Computed values

Compound & Symmetry & Method & Real part of the relative permittivity at 633 nm & Imaginary permittivity ε″ at 633 nm \\
\hline
Zr5Ti & Amm2 & r2SCAN meta-GGA & -4.6 & 30 \\
MnCoIrGa & F-43m, cubic & r2SCAN meta-GGA & 12 & 23 \\
WFe4Ir & F-43m, cubic & r2SCAN meta-GGA & 2.8 & 40 \\
Li3PrSb2 & P-3m1 & r2SCAN meta-GGA & 9.3 & 14 \\
La12Ru6In & Im-3, cubic & r2SCAN meta-GGA & -4.8 & 25 \\
Li2AuIn & F-43m, cubic & r2SCAN meta-GGA & -14 & 3.2 \\
SnNb3Se6 & P6322 & r2SCAN meta-GGA & 12 & 9.7 \\
Zr2AuGe2 & P4/mbm & r2SCAN meta-GGA & 8.4 & 20 \\
NbV4Mo3 & Pmmm, orthorhombic & r2SCAN meta-GGA & -0.71 & 30 \\
Fe3Ni4 & I4/mmm, tetragonal & r2SCAN meta-GGA & -7.3 & 26 \\
LaRu2AsN & Cmcm, orthorhombic & r2SCAN meta-GGA & 2.1 & 24 \\
Ba2Ag3AuBi4 & P-4m2, tetragonal & r²SCAN+rVV10 & 6.0 & 16 \\